compound, system, method, remark, In 3d XPS binding energy shift vs. the mean over In atoms in the defect-free film [eV]
low-density a-InGaZnO4 (ρ = 4.75 g/cm³), "In atom (with a share of the trapped electrons; neighbours O at 2.28 and 2.30 Å; nearest metal Zn at 3.41 Å; 3.56 Å from the defect) at interstitial H (charge -1; as a hydroxyl; nearest metals Ga at 2.3 Å, In at 2.6 Å, Zn at 3.0 Å, Ga at 3.1 Å and In at 3.1 Å)", HSE06 ΔSCF on r2SCAN geometries, "not checked against measurements; a learned potential made the glass; metals trap two of the electrons, and in HSE06 such forms are almost never as stable as charge +1; without the cell's charged background, about 0.2 eV higher per unit of positive charge", -0.24